DFT results

| formula | space group | case | theory | result |
|---|---|---|---|---|
| rhombohedral Ca$_{3}$N$_{8}$Ta$_{3}$W | R$\bar{3}$m | - | DFT (r2SCAN) | electronic density of states near the Fermi level (within about 0.4 eV) 0.374 states/eV per atom |
| orthorhombic B$_{3}$Ni$_{5}$ | Fmmm | Pt$_{Ni}$ defect (4-fold site), site fraction 1/20 | DFT (PBEsol) | electronic density of states near the Fermi level (within about 0.4 eV) 0.517 states/eV per atom |
| SrY3Zn4 | P4/mmm | Zr substituting for Sr, 1 in 4 | HISS | electronic density of states near the Fermi level (within about 0.4 eV) 0.554 states/eV per atom |
| rhombohedral GeNi$_{8}$Si$_{7}$ | R3 | - | DFT (PBEsol) | electronic density of states near the Fermi level (within about 0.4 eV) 0.368 states/eV per atom; excess enthalpy over a mechanical mixture of P213 NiSi and P213 NiGe 7.415 meV per atom |